Zr2As2O12S (Cc) by r²SCAN + SOC => valence-band spin-splitting energy 0.00 meV, spin-orbit-induced spin splitting in the conduction band 17 meV, spin-splitting parameter α of the conduction band 0.21 eV Å